InSbS3 (C2/m) by PBE+D3(BJ) => average In-site bond length (5 nearest neighbors) 2.590 angstrom
monoclinic InSb3Se3Te3 (Cm) by PBE+D3(BJ) => average In-site bond length (5 nearest neighbors) 2.815 angstrom